Task: estimate the r²SCAN with half a core hole result for an O atom (neighbours Zn at 1.95 Å (which has 4 O), Zn at 2.12 Å (4 O), In at 2.19 Å (5 O), In at 2.35 Å (6 O); 2.2 Å from the defect) at an O vacancy (charge +2; the missing O was bonded to 1 In and 4 Zn; nearest metals Zn at 2.0 Å, Zn at 2.1 Å, Zn at 2.3 Å, In at 2.4 Å and Zn at 3.0 Å) in a-In-Zn-O (cation ratio In:Zn = 1:3) (broadening of 1 eV, energy axis shifted so the ZnO peak matches experiment) (remark: such values missed their lab check; a learned potential made the glass; includes a lasting rearrangement of the glass).
Answer: oxygen K-edge XAS onset (0.25 Mb cross-section threshold) 531.36 eV, O K-edge XAS intensity-weighted average energy (IWAE, 528–548 eV) 538.21 eV, energy of the 1st of 2 peaks in the oxygen K-edge X-ray absorption spectrum 533.6 eV and O K-edge NEXAFS peak energy (2nd peak out of 2) 536.2 eV

Task: estimate the LAK with a full core hole on r²SCAN geometries result for an O atom (neighbours Ga at 1.85 Å (which has 4 O), Zn at 2.04 Å (5 O), In at 2.10 Å (5 O)) in amorphous 2:3:1 indium-gallium-zinc oxide (quenched sample #2, defects: none, rearranged to lower energy, broadening: 1 eV, energy calibration: measured ZnO peak) (remark: such values missed their lab check; a learned potential made the glass).
Answer: oxygen K-edge XAS onset (0.25 Mb cross-section threshold) 531.35 eV, O K-edge XAS intensity-weighted average energy (IWAE, 528–548 eV) 538.33 eV, energy of the 1st of 3 peaks in the oxygen K-edge X-ray absorption spectrum 534.0 eV, O K-edge NEXAFS peak energy (2nd peak out of 3) 537.2 eV and energy of the 3rd of 3 peaks in the O K-edge XAS spectrum 544.7 eV

Task: estimate the r²SCAN with half a core hole result for an O atom (of a hydroxyl; neighbours Ga at 2.11 Å (which has 6 O), In at 2.18 Å (6 O), In at 2.51 Å (6 O); H at 1.008 Å; 1.01 Å from the defect) at interstitial H (charge +1; as a hydroxyl; nearest metals Ga at 2.5 Å, In at 2.5 Å, In at 2.6 Å, Ga at 2.7 Å and In at 2.8 Å) in amorphous 4:2:3 indium-gallium-zinc oxide (broadening of 1 eV, energy axis shifted so the ZnO peak matches experiment) (remark: such values missed their lab check; a learned potential made the glass).
Answer: oxygen K-edge XAS onset (0.25 Mb cross-section threshold) 532.84 eV, O K-edge XAS intensity-weighted average energy (IWAE, 528–548 eV) 539.90 eV, energy of the 1st of 2 peaks in the oxygen K-edge X-ray absorption spectrum 534.7 eV and O K-edge NEXAFS peak energy (2nd peak out of 2) 540.5 eV

Q: What does r²SCAN with a full core hole give for an O atom (neighbours Zn at 2.08 Å (which has 4 O), In at 2.17 Å (6 O), In at 2.18 Å (6 O), In at 2.29 Å (5 O)) in amorphous 5:1:3 indium-gallium-zinc oxide (defect-free, melt-quenched sample 5, broadened by 1 eV, energy scale aligned to the experimental peak of ZnO) (remark: such values missed their lab check; a learned potential made the glass)?
A: The oxygen K-edge XAS onset (0.25 Mb cross-section threshold) is 531.39 eV, the O K-edge XAS intensity-weighted average energy (IWAE, 528–548 eV) is 538.23 eV, the energy of the 1st of 4 peaks in the oxygen K-edge X-ray absorption spectrum is 532.9 eV, the O K-edge NEXAFS peak energy (2nd peak out of 4) is 537.8 eV, the energy of the 3rd of 4 peaks in the O K-edge XAS spectrum is 541.1 eV and the 4th peak energy in O K-XANES (of 4 peaks) is 544.9 eV.

Task: estimate the r²SCAN with a full core hole result for an O atom (neighbours Ga at 1.95 Å (which has 5 O), Ga at 2.05 Å (5 O), In at 2.19 Å (5 O), In at 2.29 Å (6 O)) in amorphous In-Ga-Zn oxide (In:Ga:Zn = 2:2:1) (defect-free, quenched sample 7, 1 eV broadening, energy scale calibrated to ZnO's measured peak) (remark: such values missed their lab check; a learned potential made the glass).
Answer: oxygen K-edge XAS onset (0.25 Mb cross-section threshold) 532.21 eV, O K-edge XAS intensity-weighted average energy (IWAE, 528–548 eV) 538.67 eV, energy of the 1st of 3 peaks in the oxygen K-edge X-ray absorption spectrum 534.7 eV, O K-edge NEXAFS peak energy (2nd peak out of 3) 538.0 eV and energy of the 3rd of 3 peaks in the O K-edge XAS spectrum 542.1 eV

Task: estimate the LAK with a full core hole on r²SCAN geometries result for an O atom (neighbours In at 2.10 Å (which has 6 O), In at 2.18 Å (6 O), In at 2.19 Å (5 O), In at 2.64 Å (6 O)) in amorphous In-Ga-Zn oxide (In:Ga:Zn = 3:2:1) (defect-free, quenched sample 8, 1 eV broadening, energy scale calibrated to ZnO's measured peak) (remark: such values missed their lab check; a learned potential made the glass).
Answer: oxygen K-edge XAS onset (0.25 Mb cross-section threshold) 531.18 eV, O K-edge XAS intensity-weighted average energy (IWAE, 528–548 eV) 538.19 eV, energy of the 1st of 3 peaks in the oxygen K-edge X-ray absorption spectrum 532.7 eV, O K-edge NEXAFS peak energy (2nd peak out of 3) 536.3 eV and energy of the 3rd of 3 peaks in the O K-edge XAS spectrum 539.9 eV

Task: estimate the r²SCAN with half a core hole result for an O atom (of a hydroxyl; neighbours Zn at 2.06 Å (which has 4 O), Zn at 2.15 Å (4 O), In at 2.25 Å (6 O); H at 0.973 Å; 0.97 Å from the defect) at interstitial H (charge +1; as a hydroxyl; nearest metals Zn at 2.4 Å, Zn at 2.5 Å, In at 2.6 Å, Ga at 2.6 Å and Ga at 2.8 Å) in amorphous 4:1:1 indium-gallium-zinc oxide (broadening of 1 eV, energy axis shifted so the ZnO peak matches experiment) (remark: such values missed their lab check; a learned potential made the glass).
Answer: oxygen K-edge XAS onset (0.25 Mb cross-section threshold) 533.71 eV, O K-edge XAS intensity-weighted average energy (IWAE, 528–548 eV) 539.89 eV, energy of the 1st of 4 peaks in the oxygen K-edge X-ray absorption spectrum 536.0 eV, O K-edge NEXAFS peak energy (2nd peak out of 4) 538.5 eV, energy of the 3rd of 4 peaks in the O K-edge XAS spectrum 543.0 eV and 4th peak energy in O K-XANES (of 4 peaks) 547.3 eV

Q: What does LAK with a full core hole on r²SCAN geometries give for an O atom (neighbours Ga at 1.90 Å (which has 4 O), In at 2.11 Å (5 O), In at 2.22 Å (6 O), Ga at 2.34 Å (6 O)) in a-In-Ga-O (cation ratio In:Ga = 1:1) (defect-free, melt-quenched sample 6, broadened by 1 eV, energy scale aligned to the experimental peak of ZnO) (remark: such values missed their lab check; a learned potential made the glass)?
A: The oxygen K-edge XAS onset (0.25 Mb cross-section threshold) is 531.82 eV, the O K-edge XAS intensity-weighted average energy (IWAE, 528–548 eV) is 538.42 eV, the energy of the 1st of 4 peaks in the oxygen K-edge X-ray absorption spectrum is 533.6 eV, the O K-edge NEXAFS peak energy (2nd peak out of 4) is 537.0 eV, the energy of the 3rd of 4 peaks in the O K-edge XAS spectrum is 540.4 eV and the 4th peak energy in O K-XANES (of 4 peaks) is 543.2 eV.

Task: estimate the LAK with a full core hole on r²SCAN geometries result for an O atom (neighbours Zn at 2.07 Å (which has 5 O), In at 2.08 Å (5 O), In at 2.10 Å (6 O), In at 2.20 Å (6 O)) in a-In-Zn-O (cation ratio In:Zn = 5:1) (defect-free, melt-quenched sample 1, broadened by 1 eV, energy scale aligned to the experimental peak of ZnO) (remark: such values missed their lab check; a learned potential made the glass).
Answer: oxygen K-edge XAS onset (0.25 Mb cross-section threshold) 531.29 eV, O K-edge XAS intensity-weighted average energy (IWAE, 528–548 eV) 538.79 eV, energy of the 1st of 2 peaks in the oxygen K-edge X-ray absorption spectrum 532.9 eV and O K-edge NEXAFS peak energy (2nd peak out of 2) 539.0 eV

Q: What does LAK with a full core hole on r²SCAN geometries give for an O atom (neighbours Ga at 1.83 Å (which has 4 O), Ga at 1.96 Å (5 O), Ga at 1.97 Å (5 O)) in amorphous Ga-Zn oxide (Ga:Zn = 5:1) (defect-free, quenched sample 7, 1 eV broadening, energy scale calibrated to ZnO's measured peak) (remark: such values missed their lab check; a learned potential made the glass)?
A: The oxygen K-edge XAS onset (0.25 Mb cross-section threshold) is 532.04 eV, the O K-edge XAS intensity-weighted average energy (IWAE, 528–548 eV) is 539.06 eV, the energy of the 1st of 2 peaks in the oxygen K-edge X-ray absorption spectrum is 533.9 eV and the O K-edge NEXAFS peak energy (2nd peak out of 2) is 541.2 eV.

Task: estimate the LAK with a full core hole on r²SCAN geometries result for an O atom (neighbours Ga at 1.85 Å (which has 4 O), Ga at 1.85 Å (4 O), Ga at 1.92 Å (5 O)) in amorphous In-Ga-Zn oxide (In:Ga:Zn = 1:4:1) (defect-free, quenched sample 1, 1 eV broadening, energy scale calibrated to ZnO's measured peak) (remark: such values missed their lab check; a learned potential made the glass).
Answer: oxygen K-edge XAS onset (0.25 Mb cross-section threshold) 533.29 eV, O K-edge XAS intensity-weighted average energy (IWAE, 528–548 eV) 538.85 eV and oxygen K-shell absorption peak energy Ep (only peak) 536.4 eV

Q: What does r²SCAN with half a core hole give for the O atom (of those within 4 Å) whose 1s level changes most at an O vacancy (charge 0) in a-InGaZnO₄ obtained at a quenching rate of 3 K ps⁻¹ (remark: such values missed their lab check; a learned potential made the glass; some sites may ionize in a larger cell; some sites include a lasting rearrangement of the glass)?
A: The mean of 31 site-resolved O K-edge NEXAFS onsets (threshold of 0.25 Mb, spectra broadened by 1 eV and calibrated to the experimental peak of ZnO) is 531.71 eV, the lowest site-resolved O K-edge NEXAFS onset (31 sites, threshold of 0.25 Mb, spectra broadened by 1 eV and calibrated to the experimental peak of ZnO) is 530.79 eV, the 31-site maximum of the O K-shell photoabsorption threshold Eth (0.25 Mb crossing, 1 eV smearing, calibrated to the experimental ZnO peak position) is 532.91 eV, the 1σ dispersion in the onset position of the oxygen K absorption edge over 31 sites is 0.56 eV and the mean E_onset at the O K edge (5 sites bonded to 1 In + 2 Ga, threshold 0.25 Mb, broadening 1 eV, calibrated to expt. ZnO peak) is 531.92 eV.

Q: What does LAK with a full core hole on r²SCAN geometries give for an O atom (neighbours Ga at 1.87 Å (which has 4 O), Ga at 1.88 Å (4 O), Ga at 1.91 Å (4 O)) in amorphous In-Ga oxide (In:Ga = 1:2) (defect-free, quenched sample 5, 1 eV broadening, energy scale calibrated to ZnO's measured peak) (remark: such values missed their lab check; a learned potential made the glass)?
A: The oxygen K-edge XAS onset (0.25 Mb cross-section threshold) is 533.12 eV, the O K-edge XAS intensity-weighted average energy (IWAE, 528–548 eV) is 538.61 eV, the energy of the 1st of 2 peaks in the oxygen K-edge X-ray absorption spectrum is 534.6 eV and the O K-edge NEXAFS peak energy (2nd peak out of 2) is 537.6 eV.

Task: estimate the LAK with a full core hole on r²SCAN geometries result for an O atom (neighbours Zn at 1.96 Å (which has 4 O), Zn at 2.01 Å (4 O), Zn at 2.06 Å (4 O), Zn at 2.08 Å (5 O)) in a-In-Zn-O (cation ratio In:Zn = 1:5) (defect-free, melt-quenched sample 3, broadened by 1 eV, energy scale aligned to the experimental peak of ZnO) (remark: such values missed their lab check; a learned potential made the glass).
Answer: oxygen K-edge XAS onset (0.25 Mb cross-section threshold) 531.65 eV, O K-edge XAS intensity-weighted average energy (IWAE, 528–548 eV) 538.29 eV, energy of the 1st of 3 peaks in the oxygen K-edge X-ray absorption spectrum 533.6 eV, O K-edge NEXAFS peak energy (2nd peak out of 3) 536.2 eV and energy of the 3rd of 3 peaks in the O K-edge XAS spectrum 541.9 eV

Q: What does r²SCAN with half a core hole give for an O atom (neighbours Ga at 1.86 Å (which has 4 O), In at 2.23 Å (5 O), In at 2.26 Å (6 O), In at 2.59 Å (6 O); 2.4 Å from the defect) at an O vacancy (charge +2; the missing O was bonded to 3 In and 1 Ga; nearest metals In at 1.9 Å, In at 2.2 Å, Ga at 2.4 Å, In at 2.6 Å and In at 3.3 Å) in amorphous In-Ga oxide (In:Ga = 3:1) (1 eV broadening, energy scale calibrated to ZnO's measured peak) (remark: such values missed their lab check; a learned potential made the glass)?
A: The oxygen K-edge XAS onset (0.25 Mb cross-section threshold) is 531.73 eV, the O K-edge XAS intensity-weighted average energy (IWAE, 528–548 eV) is 538.29 eV, the energy of the 1st of 3 peaks in the oxygen K-edge X-ray absorption spectrum is 533.9 eV, the O K-edge NEXAFS peak energy (2nd peak out of 3) is 539.3 eV and the energy of the 3rd of 3 peaks in the O K-edge XAS spectrum is 546.9 eV.

Task: estimate the r²SCAN with half a core hole result for an O atom (neighbours In at 2.01 Å (which has 6 O), In at 2.05 Å (6 O), In at 2.11 Å (6 O)) in amorphous In₂O₃ (a-In₂O₃) (defect-free, melt-quenched sample 7, broadened by 1 eV, energy scale aligned to the experimental peak of ZnO) (remark: such values missed their lab check; a learned potential made the glass).
Answer: oxygen K-edge XAS onset (0.25 Mb cross-section threshold) 531.32 eV, O K-edge XAS intensity-weighted average energy (IWAE, 528–548 eV) 538.58 eV, energy of the 1st of 2 peaks in the oxygen K-edge X-ray absorption spectrum 533.9 eV and O K-edge NEXAFS peak energy (2nd peak out of 2) 539.6 eV

Q: What does r²SCAN with half a core hole give for an O atom (neighbours Ga at 1.83 Å (which has 4 O), Ga at 1.85 Å (4 O), Zn at 1.96 Å (4 O)) in a-Ga-Zn-O (cation ratio Ga:Zn = 2:1) (defect-free, melt-quenched sample 8, broadened by 1 eV, energy scale aligned to the experimental peak of ZnO) (remark: such values missed their lab check; a learned potential made the glass)?
A: The oxygen K-edge XAS onset (0.25 Mb cross-section threshold) is 532.52 eV, the O K-edge XAS intensity-weighted average energy (IWAE, 528–548 eV) is 539.27 eV, the energy of the 1st of 2 peaks in the oxygen K-edge X-ray absorption spectrum is 536.0 eV and the O K-edge NEXAFS peak energy (2nd peak out of 2) is 538.0 eV.

Q: What does LAK with a full core hole on r²SCAN geometries give for an O atom (neighbours Zn at 1.93 Å (which has 4 O), In at 2.03 Å (4 O), Zn at 2.05 Å (5 O), Zn at 2.08 Å (4 O); 2.42 Å from the defect) at an O vacancy (charge +2; the missing O was bonded to 2 In and 2 Zn; nearest metals In at 2.4 Å, In at 2.7 Å, Zn at 2.7 Å, Zn at 2.7 Å and Zn at 2.7 Å) in a-In-Zn-O (cation ratio In:Zn = 1:1) (broadening of 1 eV, energy axis shifted so the ZnO peak matches experiment) (remark: such values missed their lab check; a learned potential made the glass)?
A: The oxygen K-edge XAS onset (0.25 Mb cross-section threshold) is 531.02 eV, the O K-edge XAS intensity-weighted average energy (IWAE, 528–548 eV) is 538.45 eV, the energy of the 1st of 2 peaks in the oxygen K-edge X-ray absorption spectrum is 536.0 eV and the O K-edge NEXAFS peak energy (2nd peak out of 2) is 541.0 eV.

Q: What does r²SCAN with half a core hole give for an O atom (neighbours Ga at 1.89 Å (which has 4 O), Ga at 1.94 Å (4 O), In at 2.39 Å (6 O); 3.24 Å from the defect) at an O vacancy (charge 0; the missing O was bonded to 1 In and 2 Ga; nearest metals In at 1.7 Å, Ga at 1.8 Å, Ga at 2.5 Å, Ga at 3.3 Å and In at 3.4 Å) in a-In-Ga-O (cation ratio In:Ga = 2:1) (broadening of 1 eV, energy axis shifted so the ZnO peak matches experiment) (remark: such values missed their lab check; a learned potential made the glass; includes a lasting rearrangement of the glass)?
A: The oxygen K-edge XAS onset (0.25 Mb cross-section threshold) is 531.59 eV, the O K-edge XAS intensity-weighted average energy (IWAE, 528–548 eV) is 538.64 eV, the energy of the 1st of 3 peaks in the oxygen K-edge X-ray absorption spectrum is 533.9 eV, the O K-edge NEXAFS peak energy (2nd peak out of 3) is 538.2 eV and the energy of the 3rd of 3 peaks in the O K-edge XAS spectrum is 544.6 eV.

Task: estimate the LAK with a full core hole on r²SCAN geometries result for an O atom (of a hydroxyl; neighbours Zn at 1.98 Å (which has 4 O), Zn at 2.00 Å (4 O), In at 2.20 Å (5 O); H at 1.007 Å; 1.01 Å from the defect) at interstitial H (charge +1; as a hydroxyl; nearest metals Zn at 2.4 Å, Zn at 2.4 Å, In at 2.6 Å, Ga at 2.7 Å and In at 2.9 Å) in amorphous 5:1:6 indium-gallium-zinc oxide (broadening of 1 eV, energy axis shifted so the ZnO peak matches experiment) (remark: such values missed their lab check; a learned potential made the glass).
Answer: oxygen K-edge XAS onset (0.25 Mb cross-section threshold) 533.92 eV, O K-edge XAS intensity-weighted average energy (IWAE, 528–548 eV) 539.61 eV and oxygen K-shell absorption peak energy Ep (only peak) 539.1 eV

Q: What does r²SCAN with half a core hole give for an O atom (neighbours Ga at 1.93 Å (which has 4 O), Zn at 1.99 Å (4 O), Zn at 2.06 Å (5 O), Zn at 2.16 Å (4 O)) in a-Ga-Zn-O (cation ratio Ga:Zn = 1:5) (defect-free, melt-quenched sample 6, broadened by 1 eV, energy scale aligned to the experimental peak of ZnO) (remark: such values missed their lab check; a learned potential made the glass)?
A: The oxygen K-edge XAS onset (0.25 Mb cross-section threshold) is 532.40 eV, the O K-edge XAS intensity-weighted average energy (IWAE, 528–548 eV) is 538.64 eV and the oxygen K-shell absorption peak energy Ep (only peak) is 535.1 eV.

Q: What does r²SCAN with half a core hole give for an O atom (neighbours Ga at 1.85 Å (which has 5 O), Zn at 1.90 Å (4 O), In at 2.21 Å (6 O)) in amorphous In-Ga-Zn oxide (In:Ga:Zn = 2:1:1) (defect-free, quenched sample 8, 1 eV broadening, energy scale calibrated to ZnO's measured peak) (remark: such values missed their lab check; a learned potential made the glass)?
A: The oxygen K-edge XAS onset (0.25 Mb cross-section threshold) is 531.95 eV, the O K-edge XAS intensity-weighted average energy (IWAE, 528–548 eV) is 538.75 eV and the oxygen K-shell absorption peak energy Ep (only peak) is 538.7 eV.

Task: estimate the LAK with a full core hole on r²SCAN geometries result for an O atom (neighbours Ga at 1.89 Å (which has 5 O), Ga at 1.92 Å (5 O), In at 2.17 Å (5 O)) in amorphous 2:1:2 indium-gallium-zinc oxide (defect-free, melt-quenched sample 6, broadened by 1 eV, energy scale aligned to the experimental peak of ZnO) (remark: such values missed their lab check; a learned potential made the glass).
Answer: oxygen K-edge XAS onset (0.25 Mb cross-section threshold) 531.74 eV, O K-edge XAS intensity-weighted average energy (IWAE, 528–548 eV) 538.73 eV, energy of the 1st of 3 peaks in the oxygen K-edge X-ray absorption spectrum 534.3 eV, O K-edge NEXAFS peak energy (2nd peak out of 3) 539.7 eV and energy of the 3rd of 3 peaks in the O K-edge XAS spectrum 546.5 eV

Task: estimate the r²SCAN with half a core hole result for an O atom (neighbours Zn at 1.88 Å (which has 3 O), Zn at 1.99 Å (4 O), Zn at 2.14 Å (4 O), In at 2.20 Å (6 O); 3.05 Å from the defect) at an O vacancy (charge +2; the missing O was bonded to 4 Zn; nearest metals Zn at 2.0 Å, Zn at 2.1 Å, Zn at 2.3 Å, Zn at 2.5 Å and Zn at 3.5 Å) in a-In-Zn-O (cation ratio In:Zn = 1:2) (broadening of 1 eV, energy axis shifted so the ZnO peak matches experiment) (remark: such values missed their lab check; a learned potential made the glass; includes a lasting rearrangement of the glass).
Answer: oxygen K-edge XAS onset (0.25 Mb cross-section threshold) 531.19 eV, O K-edge XAS intensity-weighted average energy (IWAE, 528–548 eV) 538.53 eV, energy of the 1st of 3 peaks in the oxygen K-edge X-ray absorption spectrum 534.8 eV, O K-edge NEXAFS peak energy (2nd peak out of 3) 538.9 eV and energy of the 3rd of 3 peaks in the O K-edge XAS spectrum 546.8 eV

Task: estimate the r²SCAN with a full core hole result for an O atom (neighbours Ga at 1.94 Å (which has 4 O), Zn at 1.98 Å (4 O), Ga at 1.99 Å (6 O); 2.19 Å from the defect) at an O vacancy (charge 0; the missing O was bonded to 3 Ga; nearest metals Ga at 1.6 Å, Ga at 2.5 Å, Zn at 2.6 Å, Ga at 2.6 Å and Ga at 3.3 Å) in amorphous 1:3:2 indium-gallium-zinc oxide (broadening of 1 eV, energy axis shifted so the ZnO peak matches experiment) (remark: such values missed their lab check; a learned potential made the glass).
Answer: oxygen K-edge XAS onset (0.25 Mb cross-section threshold) 531.85 eV, O K-edge XAS intensity-weighted average energy (IWAE, 528–548 eV) 538.51 eV, energy of the 1st of 3 peaks in the oxygen K-edge X-ray absorption spectrum 533.9 eV, O K-edge NEXAFS peak energy (2nd peak out of 3) 536.4 eV and energy of the 3rd of 3 peaks in the O K-edge XAS spectrum 540.3 eV

Task: estimate the r²SCAN with half a core hole result for an O atom (neighbours Ga at 1.81 Å (which has 4 O), Ga at 1.82 Å (4 O), Ga at 1.92 Å (3 O); 3.01 Å from the defect) at an O vacancy (charge 0; the missing O was bonded to 3 Ga; nearest metals Ga at 1.6 Å, Ga at 1.6 Å, Ga at 2.7 Å, Ga at 3.1 Å and Ga at 3.6 Å) in amorphous Ga2O3 (1 eV broadening, energy scale calibrated to ZnO's measured peak) (remark: such values missed their lab check; a learned potential made the glass).
Answer: oxygen K-edge XAS onset (0.25 Mb cross-section threshold) 533.69 eV, O K-edge XAS intensity-weighted average energy (IWAE, 528–548 eV) 539.59 eV, energy of the 1st of 2 peaks in the oxygen K-edge X-ray absorption spectrum 536.7 eV and O K-edge NEXAFS peak energy (2nd peak out of 2) 546.2 eV

Task: estimate the r²SCAN with half a core hole result for an O atom (neighbours In at 2.09 Å (which has 5 O), In at 2.12 Å (5 O), In at 2.13 Å (6 O)) in amorphous In-Zn oxide (In:Zn = 2:1) (defect-free, quenched sample 1, 1 eV broadening, energy scale calibrated to ZnO's measured peak) (remark: such values missed their lab check; a learned potential made the glass).
Answer: oxygen K-edge XAS onset (0.25 Mb cross-section threshold) 530.89 eV, O K-edge XAS intensity-weighted average energy (IWAE, 528–548 eV) 538.25 eV, energy of the 1st of 2 peaks in the oxygen K-edge X-ray absorption spectrum 532.9 eV and O K-edge NEXAFS peak energy (2nd peak out of 2) 538.4 eV

Task: estimate the LAK with a full core hole on r²SCAN geometries result for an O atom (neighbours In at 2.03 Å (which has 6 O), In at 2.19 Å (6 O), In at 2.20 Å (6 O), In at 2.35 Å (5 O)) in amorphous 2:1:3 indium-gallium-zinc oxide (defect-free, melt-quenched sample 2, broadened by 1 eV, energy scale aligned to the experimental peak of ZnO) (remark: such values missed their lab check; a learned potential made the glass).
Answer: oxygen K-edge XAS onset (0.25 Mb cross-section threshold) 531.63 eV, O K-edge XAS intensity-weighted average energy (IWAE, 528–548 eV) 538.29 eV, energy of the 1st of 3 peaks in the oxygen K-edge X-ray absorption spectrum 533.2 eV, O K-edge NEXAFS peak energy (2nd peak out of 3) 536.8 eV and energy of the 3rd of 3 peaks in the O K-edge XAS spectrum 540.3 eV

Task: estimate the r²SCAN with half a core hole result for an O atom (neighbours Ga at 1.86 Å (which has 4 O), Zn at 1.95 Å (4 O), Zn at 1.95 Å (4 O)) in amorphous 1:1:4 indium-gallium-zinc oxide (defect-free, melt-quenched sample 5, broadened by 1 eV, energy scale aligned to the experimental peak of ZnO) (remark: such values missed their lab check; a learned potential made the glass).
Answer: oxygen K-edge XAS onset (0.25 Mb cross-section threshold) 532.05 eV, O K-edge XAS intensity-weighted average energy (IWAE, 528–548 eV) 538.78 eV, energy of the 1st of 2 peaks in the oxygen K-edge X-ray absorption spectrum 534.5 eV and O K-edge NEXAFS peak energy (2nd peak out of 2) 537.2 eV

Q: What does r²SCAN with a full core hole give for an O atom (of a hydroxyl; neighbours Ga at 1.90 Å (which has 4 O), Zn at 2.14 Å (4 O), Zn at 2.33 Å (4 O); H at 0.989 Å; 0.99 Å from the defect) at interstitial H (charge +1; as a hydroxyl; nearest metals Ga at 2.4 Å, Ga at 2.6 Å, Zn at 2.6 Å, Zn at 2.6 Å and Zn at 2.6 Å) in amorphous Ga-Zn oxide (Ga:Zn = 1:1) (1 eV broadening, energy scale calibrated to ZnO's measured peak) (remark: such values missed their lab check; a learned potential made the glass; includes a lasting rearrangement of the glass)?
A: The oxygen K-edge XAS onset (0.25 Mb cross-section threshold) is 533.69 eV, the O K-edge XAS intensity-weighted average energy (IWAE, 528–548 eV) is 539.51 eV, the energy of the 1st of 2 peaks in the oxygen K-edge X-ray absorption spectrum is 535.7 eV and the O K-edge NEXAFS peak energy (2nd peak out of 2) is 538.4 eV.

Q: What does LAK with a full core hole on r²SCAN geometries give for an O atom (neighbours Ga at 1.88 Å (which has 5 O), Ga at 1.91 Å (5 O), In at 2.14 Å (4 O)) in a-In-Ga-O (cation ratio In:Ga = 1:5) (defect-free, melt-quenched sample 7, broadened by 1 eV, energy scale aligned to the experimental peak of ZnO) (remark: such values missed their lab check; a learned potential made the glass)?
A: The oxygen K-edge XAS onset (0.25 Mb cross-section threshold) is 532.39 eV, the O K-edge XAS intensity-weighted average energy (IWAE, 528–548 eV) is 538.65 eV, the energy of the 1st of 3 peaks in the oxygen K-edge X-ray absorption spectrum is 535.2 eV, the O K-edge NEXAFS peak energy (2nd peak out of 3) is 541.2 eV and the energy of the 3rd of 3 peaks in the O K-edge XAS spectrum is 545.6 eV.

Q: What does LAK with a full core hole on r²SCAN geometries give for an O atom (neighbours Zn at 1.91 Å (which has 4 O), Zn at 2.04 Å (5 O), In at 2.11 Å (5 O), In at 2.24 Å (6 O)) in amorphous In-Ga-Zn oxide (In:Ga:Zn = 3:1:1) (defect-free, quenched sample 8, 1 eV broadening, energy scale calibrated to ZnO's measured peak) (remark: such values missed their lab check; a learned potential made the glass)?
A: The oxygen K-edge XAS onset (0.25 Mb cross-section threshold) is 531.99 eV, the O K-edge XAS intensity-weighted average energy (IWAE, 528–548 eV) is 538.58 eV, the energy of the 1st of 2 peaks in the oxygen K-edge X-ray absorption spectrum is 533.8 eV and the O K-edge NEXAFS peak energy (2nd peak out of 2) is 540.6 eV.